Computed values

Q: What does r²SCAN+U give for the (001) surface of Sr2MnMoO6 (P21/c) (ending in O over 2 Sr and, on the other side, ending in 2 O over MnMo)?
A: The mean surface energy is 1.13 J/m², the filled surface states above valence top is 0.38 eV and the mean tensile surface stress averaged over directions is 1.4 N/m.